DFT results

crystal  symmetry  case  method  remark  result
HfZr3Ti4N4  Pm  neutral N vacancy (next to 4 Ti and 2 Zr), 24-atom cell  r2SCAN meta-GGA  -  density of states within about 0.4 eV of the Fermi level 0.574 states/eV per atom
VTeI  P21/m  -  r2SCAN+D3(BJ)  doubtful  mean electron effective mass 2.82 electron masses
LaScZn$_2$ (110)  P4/mmm, #123  9.7 Å film  v2-sregTM  -  work function 3.40 eV
ScInAl  -  (11$\bar{2}$0)-oriented film, about 14 Å thick, with Mg for the outermost Al  DFT-LDA  -  density of states within about 0.2 eV of the Fermi level 0.620 states/eV per atom
Ti$_3$RuZn$_2$  -  (101)-oriented film, about 9 Å thick ({310} on the underlying cubic axes), with Nb for the outermost Ti  DFT (PBEsol)  -  mean distance to the nearest neighbour 2.611 Å; height between the outermost atoms 7.887 Å; distance from a replaced site to the nearest atom of the rest of the film 2.488 Å
PdNiF6  R-3  Cu substituting for Ni, 1 in 4  DFT (PBEsol)  -  substitution energy 0.79 eV
HfTiSi4  Pmma  (110) surface, 7.6 Å film  N12  doubtful: it includes the strain energy of another functional's geometry  surface energy 2.11 J/m²
Ta$_5$W$_4$Ru (110)  P4/mmm, #123  6.8 Å film  r2SCAN meta-GGA  -  mean distance to the nearest neighbour 2.712 Å; distance between the film's outermost nuclei 4.550 Å; shortest distance between two atoms 2.589 Å